Computed values

strontium and molybdenum co-doped ZrO2, monoclinic P21/c polymorph, 6.25% and 6.25% of cation sites respectively (zero external stress, random alloy modelled by one Zr28Sr2Mo2O64 SQS) was studied in LDA (remark: not checked against measurements), where its energy relative to the polar Pca21 phase equals -19.2 meV per formula unit. monoclinic (P21/c) HfO2 with Ba on 6.25% of the cation sites and Ta on 12.5% of the cation sites (stress-free, one quasi-random Hf26Ta4Ba2O64 cell) was studied in LDA (remark: not checked against measurements), where its energy relative to the polar Pca21 phase equals -51.7 meV per formula unit. Within LDA, strontium and tantalum co-doped Hf0.5Zr0.5O2, monoclinic P21/c polymorph, 3.12% and 6.25% of cation sites respectively (zero external stress, random alloy modelled by one Zr15Hf14Ta2SrO64 SQS) (remark: not checked against measurements) is found to have an energy relative to the polar Pca21 phase of -38.9 meV per formula unit. Within PBEsol, Y,W co-doped antipolar orthorhombic Pbca HfO2 with 6.25% Y and 3.12% W on the cation sites (zero external stress, random alloy modelled by one Hf29Y2WO64 SQS) (remark: not checked against measurements) is found to have an energy relative to the polar Pca21 phase of -16.6 meV per formula unit. Within HSE06 on r2SCAN+rVV10 geometries, monoclinic Hf0.5Zr0.5O2 of space group P21/c doped with Y at a 6.25% cation-site fraction and H at a 3.12% anion-site fraction (zero external stress, random alloy modelled by one Hf15Zr15Y2O62H2 SQS) (remark: not checked against measurements) is found to have an energy relative to the polar Pca21 phase of -59.3 meV per formula unit. antipolar orthorhombic (Pbca) ZrO2 with Si on 3.12% of the cation sites and Ti on 3.12% of the cation sites (stress-free, one quasi-random Zr30SiTiO64 cell) was studied in PBEsol (remark: not checked against measurements; the polar phase is strongly distorted), where its energy relative to the polar Pca21 phase equals 1.7 meV per formula unit. t-phase HfO2 (P42/nmc) with 12.5% Ho (cation-site basis) and 3.12% compensating O vacancies (O-site basis) (zero external stress, random alloy modelled by one Hf28Ho4O62 SQS) was studied in HSE06 on r2SCAN+rVV10 geometries (remark: the same calculation in r2SCAN+rVV10 missed its lab check; the tetragonal cell is distorted, and is tetragonal only on average), where its energy relative to the polar Pca21 phase equals -7.4 meV per formula unit. Within PBEsol, the monoclinic P21/c phase of ZrO2 with 6.25% of its cations replaced by Al, one adjacent cation plane after another along the c axis of the polar phase, and 1.56% of its O atoms removed for charge neutrality (variable-cell relaxation to zero stress, Zr30Al2O63 supercell) (remark: not checked against measurements) is found to have an energy relative to the polar Pca21 phase of -42.6 meV per formula unit. tetragonal (P42/nmc) Hf0.5Zr0.5O2 with Se on 6.25% of the anion sites (stress-free, one quasi-random Hf16Zr16O60Se4 cell) was studied in PBEsol (remark: the same calculation in r2SCAN+rVV10 missed its lab check; the tetragonal cell is distorted, and is tetragonal only on average), where its energy relative to the polar Pca21 phase equals 36.4 meV per formula unit. Within r2SCAN, t-phase HfO2 (P42/nmc) with 6.25% K (cation-site basis) and 4.69% compensating O vacancies (O-site basis) (zero external stress, random alloy modelled by one Hf30K2O61 SQS) (remark: the same calculation in r2SCAN+rVV10 missed its lab check; the polar phase is strongly distorted; the tetragonal cell is distorted, and is tetragonal only on average) is found to have an energy relative to the polar Pca21 phase of -53.2 meV per formula unit. Hf0.5Zr0.5O2 in the tetragonal P42/nmc phase with 6.25% strontium and 12.5% niobium substitution on the cation sublattice (zero external stress, random alloy modelled by one Hf13Zr13Nb4Sr2O64 SQS) was studied in r2SCAN (remark: the same calculation in r2SCAN+rVV10 missed its lab check; the tetragonal cell is distorted, and is tetragonal only on average), where its energy relative to the polar Pca21 phase equals 4.6 meV per formula unit. Within HSE06 on r2SCAN+rVV10 geometries, antipolar orthorhombic (Pbca) ZrO2 with Sr on 3.12% of the cation sites, compensating vacancies on 1.56% of the O sites and uncompensated vacancies on 3.12% of the O sites (stress-free, one quasi-random Zr31SrO61 cell) (remark: not checked against measurements) is found to have an energy relative to the polar Pca21 phase of -5.6 meV per formula unit. monoclinic HfO2 of space group P21/c doped with La at a 6.25% cation-site fraction and H at a 3.12% anion-site fraction (zero external stress, random alloy modelled by one Hf30La2O62H2 SQS) was studied in r2SCAN+rVV10 (remark: not checked against measurements), where its energy relative to the polar Pca21 phase equals -15.1 meV per formula unit. monoclinic P21/c Hf0.75Zr0.25O2 with 12.5% cation-site Ga doping and 3.12% of O sites vacant for charge compensation (zero external stress, random alloy modelled by one Hf21Zr7Ga4O62 SQS) was studied in LDA (remark: not checked against measurements), where its energy relative to the polar Pca21 phase equals -22.4 meV per formula unit. HfO2 in the tetragonal P42/nmc phase with 6.25% lanthanum and 6.25% phosphorus substitution on the cation sublattice (zero external stress, random alloy modelled by one Hf28La2P2O64 SQS) was studied in r2SCAN+rVV10 (remark: this method missed its lab check; the polar phase is strongly distorted; the tetragonal cell is distorted, and is tetragonal only on average), where its energy relative to the polar Pca21 phase equals -86.9 meV per formula unit. monoclinic P21/c HfO2 with 12.5% cation-site Eu doping and 3.12% of O sites vacant for charge compensation (zero external stress, random alloy modelled by one Hf28Eu4O62 SQS) was studied in r2SCAN (remark: not checked against measurements), where its energy relative to the polar Pca21 phase equals -30.5 meV per formula unit. antipolar orthorhombic (Pbca) ZrO2 with N on 1.56% of the anion sites and H on 1.56% of the anion sites (variable-cell relaxation to zero stress, Zr32O62NH supercell) was studied in LDA (remark: not checked against measurements), where its energy relative to the polar Pca21 phase equals -11.9 meV per formula unit. Within PBEsol, HfO2:Sc,H (antipolar Pbca, Sc = 3.12% of cations, H = 1.56% of anions) (zero external stress, random alloy modelled by one Hf31ScO63H SQS) (remark: not checked against measurements) is found to have an energy relative to the polar Pca21 phase of -15.3 meV per formula unit. non-polar orthorhombic (Pbcn) Hf0.5Zr0.5O2 with Al on 3.12% of the cation sites and H on 1.56% of the anion sites (stress-free, one quasi-random Zr16Hf15AlO63H cell) was studied in r2SCAN+rVV10 (remark: not checked against measurements), where its energy relative to the polar Pca21 phase equals 83.8 meV per formula unit. non-polar orthorhombic (Pbcn) HfO2 with Y on 6.25% of the cation sites and H on 3.12% of the anion sites (stress-free, one quasi-random Hf30Y2O62H2 cell) was studied in r2SCAN (remark: not checked against measurements), where its energy relative to the polar Pca21 phase equals 40.9 meV per formula unit. Within PBEsol, orthorhombic antipolar ZrO2 (space group No. 61, Pbca) containing europium on 6.25% of its cation sites and charge-balancing oxygen vacancies on 1.56% of its O sites (zero external stress, random alloy modelled by one Zr30Eu2O63 SQS) (remark: not checked against measurements) is found to have an energy relative to the polar Pca21 phase of -5.3 meV per formula unit. Within PBEsol, Y-doped t-HfO2 (P42/nmc, 6.25% cation substitution, 1.56% of O sites vacant for charge compensation, dopants filling successive cation planes normal to the polar-phase c axis) (variable-cell relaxation to zero stress, Hf30Y2O63 supercell) (remark: the same calculation in r2SCAN+rVV10 missed its lab check) is found to have an energy relative to the polar Pca21 phase of 36.2 meV per formula unit. non-polar orthorhombic (Pbcn) Hf0.5Zr0.5O2 with Sc on 9.38% of the cation sites and V on 9.38% of the cation sites (stress-free, one quasi-random Hf13Zr13Sc3V3O64 cell) was studied in HSE06 on r2SCAN+rVV10 geometries (remark: not checked against measurements), where its energy relative to the polar Pca21 phase equals -12.1 meV per formula unit. t-phase Hf0.5Zr0.5O2 (P42/nmc) with 6.25% Tm (cation-site basis) and 1.56% compensating O vacancies (O-site basis) (zero external stress, random alloy modelled by one Hf15Zr15Tm2O63 SQS) was studied in HSE06 on r2SCAN+rVV10 geometries (remark: the same calculation in r2SCAN+rVV10 missed its lab check), where its energy relative to the polar Pca21 phase equals 23.8 meV per formula unit.